When a Hf-for-Ga substitution in ordered Ga₀.₁₂₅Al₀.₈₇₅N (Cm) (an ordered alloy, with the pure elements as reservoirs) is calculated with r²SCAN with HSE06 band edges (remark: not checked against measurements), the defect formation enthalpy with the Fermi energy at midgap is -1.47 eV and the lowest-formation-energy charge state at midgap is 1 e.